Computed values

* monoclinic Ag$_2$In$_2$Se$_3$S in C2, no. 5: HSE06 ΔE$_f$ -0.6 eV atom⁻¹
* chalcopyrite AgAlS$_2$, -1.2% biaxial strain in the (001) plane: r2SCAN lowest q = 0 optical phonon frequency ν$_{opt}$ (minus sign if imaginary) 35.86 cm-1, lattice thermal conductivity at room temperature, averaged over x, y and z 1.314 W/(m·K), lattice contribution to the thermal conductivity normal to the c axis at room temperature 1.356 W/(m·K), c-axis phonon thermal conductivity κ$_{ph}$ at room temperature 1.231 W/(m·K), lattice thermal conductivity (κ$_{xx}$ + κ$_{yy}$ + κ$_{zz}$)/3 at room temperature with one isotope per element 1.320 W/(m·K)
* trigonal Zn$_3$S$_2$Se in P3m1, no. 156, -1.5% biaxial strain in the (0001) plane: LDA cell volume per atom 19 Å^3/atom
* SrZnW2O8 in I-4: r2SCAN-L cell volume per atom 13 Å^3/atom
* cubic MgScIrGe in F$\bar{4}$3m, no. 216: r2SCAN mass per unit volume 8.693 g/cm3, average nearest-neighbour interatomic distance 2.747 Å, unit cell dimension a 6.344 Å, average distance from the Ge site to its 8 nearest neighbors 2.747 Å
* TaIr in Cmmm, on the lattice of VIr: HSE12s computed E$_{gap}$ 0.0 eV
* Cs2OsO2Br4 in C2/m: r2SCAN directional harmonic mean hole mass ⟨1/m$_h$*⟩⁻¹ 2.792 mₑ
* trigonal Li$_6$OTe$_2$ in P$\bar{3}$m1, no. 164: PBEsol bulk elastic modulus 36 GPa
* cubic ordered MgTe$_{0.25}$Se$_{0.75}$ in Pm$\bar{3}$m, no. 221, +2% biaxial strain in the (111) plane: PBEsol+D3(BJ)-ATM cell volume per atom 22 Å^3/atom
* trigonal KCaBiI$_6$ in P312, no. 149, +0.8% biaxial strain in the (0001) plane: r2SCAN strain perpendicular to the (0001) plane -0.985 %
* tetragonal AlW$_3$ in P4/mmm, no. 123: PET-MAD-S 1.6 (machine-learned potential) lowest q = 0 optical phonon frequency ν$_{opt}$ (minus sign if imaginary) 86.54 cm-1
* monoclinic GaB$_3$PAs$_3$ in Cm, no. 8: PET-OMat-S (machine-learned potential) (remark: without LO-TO splitting) highest-frequency Γ mode without LO–TO splitting 702 cm-1
* tetragonal Li$_3$Zn in I4/mmm, no. 139, on the lattice of Pd3Zn: r2SCAN (remark: without LO-TO splitting) highest-frequency Γ mode without LO–TO splitting 446 cm-1
* rhombohedral ordered Sn$_{0.3}$Ge$_{0.1}$Si$_{0.6}$ in R3m, no. 160, +1.12% shear strain between [0001] and [11-20]: r2SCAN average nearest-neighbour interatomic distance 2.451 Å, minimum first-shell distance around Ge 2.382 Å, maximum first-shell bond length around germanium 2.572 Å
* rhombohedral BaSrPCl in R3m, no. 160: HSE06 cell volume per atom 33 Å^3/atom
* tetragonal ScTiP$_2$ in I4$_1$/amd, no. 141: r2SCAN+SOC cell volume per atom 17 Å^3/atom